Formula, Theory, Shortest W–Mo distance [Å]
hexagonal MoSi2(10-11) surface (Si-terminated) containing one W-on-Mo point defect at a depth of 2.4 Å, rev-vdW-DF2, 3.10